At the r2SCAN meta-GGA level, Nb2PtGa (space group No. 47) shows an interband ε2 (3 eV) of 20 and an interband ε2 (5 eV) of 11.
At the r2SCAN meta-GGA level, orthorhombic PtSi (space group No. 62) shows an interband ε2 (3 eV) of 18 and an interband ε2 (5 eV) of 12.
At the r2SCAN meta-GGA level, Mg3Zn9Ga2 (space group No. 71) shows an interband ε2 (3 eV) of 11 and an interband ε2 (5 eV) of 2.0.
At the r2SCAN meta-GGA level, YAgGa3 (space group No. 119) shows an interband ε2 (3 eV) of 21 and an interband ε2 (5 eV) of 7.5.
According to r2SCAN meta-GGA, BaAu4In6 (space group P-6m2) has an interband ε2 (3 eV) of 11 and an interband ε2 (5 eV) of 3.0.
At the r2SCAN meta-GGA level, Th2SbN2 (space group I4/mmm) shows an interband ε2 (3 eV) of 4.9 and an interband ε2 (5 eV) of 9.6.
According to r2SCAN meta-GGA, Ta2NbAu2 (space group I4/mmm) has an interband ε2 (3 eV) of 22 and an interband ε2 (5 eV) of 13.
At the r2SCAN meta-GGA level, YMgAlGe2 (space group No. 156) shows an interband ε2 (3 eV) of 20 and an interband ε2 (5 eV) of 9.6.
At the r2SCAN meta-GGA level, FeCoRuAl (space group No. 216) shows an interband ε2 (3 eV) of 22 and an interband ε2 (5 eV) of 7.1.
At the r2SCAN meta-GGA level, SrIr2Sb2 (space group No. 11) shows an interband ε2 (3 eV) of 6.9 and an interband ε2 (5 eV) of 7.7.
At the r2SCAN meta-GGA level, Y5Au4Ga (space group No. 123) shows an interband ε2 (0.5 eV) of 83, an interband ε2 (0.75 eV) of 61, an interband ε2 (1 eV) of 28, an interband ε2 (1.25 eV) of 17, an interband ε2 (1.5 eV) of 13 and an interband ε2 (2 eV) of 12.
At the r2SCAN meta-GGA level, CuNiS2 (space group No. 122) shows an interband ε2 (0.5 eV) of 62, an interband ε2 (0.75 eV) of 95, an interband ε2 (1 eV) of 49, an interband ε2 (1.25 eV) of 23, an interband ε2 (1.5 eV) of 11 and an interband ε2 (2 eV) of 4.3.
At the r2SCAN meta-GGA level, PrB2C2 (space group No. 127) shows an interband ε2 (0.5 eV) of 13, an interband ε2 (0.75 eV) of 12, an interband ε2 (1 eV) of 4.4, an interband ε2 (1.25 eV) of 2.3, an interband ε2 (1.5 eV) of 2.0 and an interband ε2 (2 eV) of 5.3.
According to r2SCAN meta-GGA, Ba2Pd3P (space group Pmm2) has an interband ε2 (3 eV) of 9.1 and an interband ε2 (5 eV) of 4.3.
According to r2SCAN meta-GGA, Sr4AuGa3 (space group No. 25) has an interband ε2 (3 eV) of 5.7 and an interband ε2 (5 eV) of 5.0.
At the r2SCAN meta-GGA level, Y2Ir2In3 (space group C2/m) shows an interband ε2 (3 eV) of 15 and an interband ε2 (5 eV) of 8.3.
According to r2SCAN meta-GGA, In4GaSn (space group No. 123) has an interband ε2 (0.5 eV) of 132, an interband ε2 (0.75 eV) of 87, an interband ε2 (1 eV) of 38, an interband ε2 (1.25 eV) of 24, an interband ε2 (1.5 eV) of 18 and an interband ε2 (2 eV) of 16.
According to r2SCAN meta-GGA, YMg2Pd9 (space group No. 123) has an interband ε2 (0.5 eV) of 63, an interband ε2 (0.75 eV) of 34, an interband ε2 (1 eV) of 21, an interband ε2 (1.25 eV) of 18, an interband ε2 (1.5 eV) of 17 and an interband ε2 (2 eV) of 18.
At the r2SCAN meta-GGA level, Sc2Ir5InB2 (space group P4/mbm) shows an interband ε2 (0.5 eV) of 42, an interband ε2 (0.75 eV) of 24, an interband ε2 (1 eV) of 19, an interband ε2 (1.25 eV) of 23, an interband ε2 (1.5 eV) of 23 and an interband ε2 (2 eV) of 22.
At the r2SCAN meta-GGA level, Mg14ZnSi (space group P-6m2) shows an interband ε2 (0.5 eV) of 164, an interband ε2 (0.75 eV) of 112, an interband ε2 (1 eV) of 74, an interband ε2 (1.25 eV) of 58, an interband ε2 (1.5 eV) of 37 and an interband ε2 (2 eV) of 16.
At the r2SCAN meta-GGA level, La6Ru2RhPt (space group No. 146) shows an interband ε2 (0.5 eV) of 44, an interband ε2 (0.75 eV) of 33, an interband ε2 (1 eV) of 29, an interband ε2 (1.25 eV) of 29, an interband ε2 (1.5 eV) of 26 and an interband ε2 (2 eV) of 19.
According to r2SCAN+rVV10, Ba3Ge2Sb2 (space group No. 71) has an interband ε2 (0.5 eV) of 15, an interband ε2 (0.75 eV) of 17, an interband ε2 (1 eV) of 17, an interband ε2 (1.25 eV) of 13, an interband ε2 (1.5 eV) of 11 and an interband ε2 (2 eV) of 7.2.
According to r2SCAN meta-GGA, Cu2Ag7 (space group No. 139) has an interband ε2 (3 eV) of 2.7 and an interband ε2 (5 eV) of 4.0.
At the r2SCAN meta-GGA level, Hf2ZrSn (space group No. 63) shows an interband ε2 (3 eV) of 12 and an interband ε2 (5 eV) of 7.8.